At the r²SCAN level, a (001)-oriented slab of intermetallic V4Pd5 (thickness ~7 Å, Ag replacing the outermost Pd atoms) shows a calculated band gap of 0.00 eV.
According to r2SCAN+D3(BJ), ordered Hf0.5Zr0.5S1.25Te0.75 (space group Pm, monoclinic) has a calculated band gap of 0.00 eV.
At the BLYP level, intermetallic Ta5WRu4 (space group P4/mmm, tetragonal) shows a calculated band gap of 0.00 eV.
According to r²SCAN, the (10-10) surface of MnCoGe (space group P63/mmc) (7.0 Å film) has a calculated band gap of 0.00 eV.
According to HISS, a (1 0 1)-oriented intermetallic Ru2CoAl3 surface (space group P4/mmm, tetragonal) (d_slab = 13.9 Å) has a calculated band gap of 0.00 eV.
At the AM05 level, the (11-20) surface of LaCo2 (space group P6/mmm) (5.8 Å film) shows a calculated band gap of 0.00 eV.
At the HSEsol level, a (11-20) slab of gold indium antimonide (AuInSb) (space group P3m1, trigonal) (d_slab = 8.1 Å) shows a calculated band gap of 0.00 eV.
At the r2SCANh level, KB2BiO6 (space group P-1, triclinic) shows a calculated band gap of 3.08 eV.
At the HSE06+D3(BJ) level, BiSbSeTe2 (space group Cm, monoclinic) shows a calculated band gap of 0.47 eV.
According to PBEsol, a (11-20) slab of lanthanum aluminum tungsten oxide (LaAlWO6) (space group P312, trigonal) (d_slab = 7.6 Å) has a calculated band gap of 2.75 eV.
According to BEEF-vdW, Mn7P4 (space group P-6m2) has a calculated band gap of 0.00 eV.
According to r²SCAN, a (10-10)-oriented slab of Y3PSe2 (approx. thickness: 14 Å, orientation: {211} (parent cubic basis)) has a calculated band gap of 0.00 eV.
According to HSE06, a (0001)-oriented intermetallic Cu2Sn3 surface (space group R-3c, rhombohedral) (d_slab = 10.5 Å) has a calculated band gap of 0.00 eV.
At the HSE06 level, ramsdellite-type titanium dioxide shows a calculated band gap of 4.12 eV. Measurements on TiO2 (anatase, I41/amd) find a band gap of 3.2 eV (bulk value).
At the HSE06 level, thallium indium sulfide (Tl5InS4) (space group C2/m, monoclinic) shows a calculated band gap of 0.91 eV.
At the r²SCAN level, strontium bismuth sulfide (Sr3BiS4) (space group I4/mmm, tetragonal) shows a calculated band gap of 0.00 eV.
According to LDA, a (111) film of V (about 8 Å thick, with Ti for the outermost V) has a calculated band gap of 0.00 eV.
According to PBEsol+DMFT, tetragonal NbRu has a calculated band gap of 0.00 eV.
At the PBEsol level, La2LuNiAl3Ge2 (space group Amm2, orthorhombic) shows a calculated band gap of 0.00 eV.
According to HSE06, a (0 0 1)-oriented intermetallic La4Y4Sc surface (space group I4/mmm, tetragonal) (d_slab = 5.1 Å) has a calculated band gap of 0.00 eV.
At the HSEsol level, a (1 0 0)-oriented intermetallic ScPd2Cu surface (space group I4/mmm, tetragonal) (d_slab = 4.0 Å) shows a calculated band gap of 0.00 eV.
According to optB86b-vdW, a two-dimensional crystal of tungsten rhenium selenide (WReSe4) (space group Pmmn, orthorhombic) (3-layer) has a calculated band gap of 0.00 eV.
According to HSE06, intermetallic Ta2MoPt5 (space group Cmmm, orthorhombic) has a calculated band gap of 0.00 eV.
At the HSE06 level, a (1 1 0)-oriented intermetallic CoPtNi2Al4 surface (space group P4mm, tetragonal) (d_slab = 10.2 Å) shows a calculated band gap of 0.00 eV.